Relaxed structures from a DFT study of the reaction Al(CH3)2Cl* → Al(CH3)Cl* + CH3* on Al-terminated γ-TiAl(110) precovered with 3.7 CH3CH(CH3)O per nm²

They can include metastable forms and reference structures, such as a clean host or a free molecule. Learned potentials proposed many of the starting structures, and made any amorphous part.

A slab (Al48C15H35O5Ti36), relaxed in rev-vdW-DF2 with the first 48 atoms held:
139
Lattice="12.1905 0 0 -4.0635 11.2331 0 0 0 27.5" pbc="T T F"
Al 0 1.404 6
Al 4.064 1.404 6
Al 8.127 1.404 6
Al 0 4.212 6
Al 4.064 4.212 6
Al 8.127 4.212 6
Al 0 7.021 6
Al 4.064 7.021 6
Al 8.127 7.021 6
Al 0 9.829 6
Al 4.064 9.829 6
Al 8.127 9.829 6
Ti 2.032 0 7.404
Ti 6.095 0 7.404
Ti 10.159 0 7.404
Ti 2.032 2.808 7.404
Ti 6.095 2.808 7.404
Ti 10.159 2.808 7.404
Ti -2.032 5.617 7.404
Ti 2.032 5.617 7.404
Ti 6.095 5.617 7.404
Ti -2.032 8.425 7.404
Ti 2.032 8.425 7.404
Ti 6.095 8.425 7.404
Al 0 1.404 8.808
Al 4.064 1.404 8.808
Al 8.127 1.404 8.808
Al 0 4.212 8.808
Al 4.064 4.212 8.808
Al 8.127 4.212 8.808
Al 0 7.021 8.808
Al 4.064 7.021 8.808
Al 8.127 7.021 8.808
Al 0 9.829 8.808
Al 4.064 9.829 8.808
Al 8.127 9.829 8.808
Ti 2.032 0 10.212
Ti 6.095 0 10.212
Ti 10.159 0 10.212
Ti 2.032 2.808 10.212
Ti 6.095 2.808 10.212
Ti 10.159 2.808 10.212
Ti -2.032 5.617 10.212
Ti 2.032 5.617 10.212
Ti 6.095 5.617 10.212
Ti -2.032 8.425 10.212
Ti 2.032 8.425 10.212
Ti 6.095 8.425 10.212
Al 0.005 1.439 11.619
Al 4.057 1.397 11.607
Al 8.119 1.414 11.617
Al 4.075 4.209 11.619
Al 8.111 4.199 11.631
Al 0.004 7 11.65
Al 4.066 7.039 11.606
Al 8.126 7.011 11.624
Al -0.017 9.813 11.626
Al 4.066 9.832 11.616
Al 8.132 9.827 11.607
Al 0.008 4.209 11.66
Ti 6.077 0.002 12.905
Ti 1.974 0.006 12.96
Ti 10.207 0.015 12.961
Ti 2.125 2.825 13.036
Ti 10.105 2.81 13.042
Ti 2.123 5.596 13.012
Ti 6.081 5.626 13.029
Ti 10.128 5.596 13.027
Ti -2.025 8.398 13.038
Ti 2.014 8.418 13.041
Ti 6.109 8.418 13.02
Ti 6.052 2.804 13.059
Al 4.054 7.058 14.299
Al 8.124 9.823 14.329
Al 0.031 1.362 14.395
Al 4.092 1.391 14.426
Al 8.097 1.415 14.421
Al 8.081 4.215 14.373
Al -0.04 7.035 14.431
Al 8.129 7.009 14.357
Al 0.019 9.81 14.419
Al 4.085 9.797 14.375
Al 0.178 4.204 14.701
Al 4.058 4.227 14.708
O -0.216 11.21 15.722
O 3.942 11.185 15.67
O -0.19 2.668 15.774
O 0.289 5.747 15.825
H 1.862 0.28 16.215
H 2.242 6.206 16.366
O 4.233 4.389 16.463
H 2.104 10.782 16.549
H 5.396 6.866 16.614
H 10.277 0.711 16.675
C 2.807 0.071 16.755
H 9.482 3.183 16.793
H 6.268 4.554 16.812
H -1.605 9.16 16.804
C 1.276 6.053 16.883
H 0.857 8.18 16.881
C 3.128 11.035 16.881
H 6.746 1.92 17.01
H 3.276 2.17 17.128
C -0.699 2.462 17.142
H 3.687 8.95 17.135
H 11.943 0.331 17.186
H -1.554 4.465 17.22
H 1.727 3.985 17.333
C 5.295 4.797 17.303
C 11.092 1.011 17.35
C 10.35 3.424 17.426
C -1.386 9.989 17.495
C 7.166 1.116 17.635
C 5.261 6.305 17.553
C 0.855 7.329 17.581
C 3.138 1.226 17.678
C 3.701 9.893 17.704
H 0.148 2.685 17.808
C 1.415 4.901 17.851
H 8.177 1.406 17.956
H 4.296 6.592 18.003
H -0.155 7.223 18.008
H -0.462 9.763 18.05
H 4.741 10.105 17.995
H 4.063 1.014 18.237
H 6.068 6.609 18.239
H -2.214 10.054 18.219
H 10.755 0.877 18.391
H 2.324 1.369 18.408
H 0.479 4.737 18.405
H 1.559 7.56 18.395
H 6.537 1.019 18.533
H 5.224 2.964 18.471
H 10.05 3.345 18.483
C 5.226 4.046 18.633
H 2.208 5.14 18.574
H 3.102 9.746 18.617
H 4.305 4.314 19.175
H 6.088 4.304 19.268
